Ce1 Ge2 Pd2 [I4/mmm] was studied in r²SCAN, where its frequency of the highest phonon mode equals 244 cm⁻¹, its DOS-weighted average phonon frequency ωav equals 128 cm⁻¹, its Debye characteristic temperature from the first moment of the phonon spectrum equals 245 K, its largest frequency gap in the phonon band structure equals 23 cm⁻¹, its ZPE equals 23.7 meV atom⁻¹ and its cv at 298 K equals 0.241 kJ/(kg K).
Co3 Ir2 [C2/m] was studied in r²SCAN, where its frequency of the highest phonon mode equals 248 cm⁻¹, its DOS-weighted average phonon frequency ωav equals 164 cm⁻¹, its Debye characteristic temperature from the first moment of the phonon spectrum equals 314 K and its largest frequency gap in the phonon band structure equals 0 cm⁻¹.